Calculations on CuAsN<sub>2</sub> in I-42d, tetragonal (on the lattice of CuPN2) with vdW-DF2 yield a shear modulus (Hill average) of 43.70 GPa, a Young's modulus (Hill average) of 124.4 GPa, an elastic constant C11 of 311.2 GPa, an elastic constant C12 of 262.9 GPa and an elastic constant C13 of 249.4 GPa.

With MACE-MPA-0 (machine-learned potential), we obtain for Ba<sub>2</sub>Zr<sub>2</sub>N<sub>5</sub> in P4/mmm, tetragonal a shear modulus (Hill average) of 32.20 GPa, a Young's modulus (Hill average) of 86.98 GPa, an elastic constant C11 of 142.8 GPa, an elastic constant C12 of 103.1 GPa, an elastic constant C13 of 62.94 GPa and an elastic constant C33 of 137.1 GPa.